Calculated properties

## A15 Mo3Al [Pm-3n], neutral H interstitial, 32-atom cell
PBE results
maximum atomic displacement in the host lattice: 0.055 Å

## (110)-oriented B2 ScAg surface [Pm$\bar{3}$m], 9.7 Å thick film
PBEsol results
vacuum work function: 3.69 eV